DFT results

monoclinic CaMgZn2Sn2Se8 in C2; PBEsol; formation energy: -0.70 eV per atom
TaNbP2O10 in P4mm; WC; volume: 11.9 Å³ per atom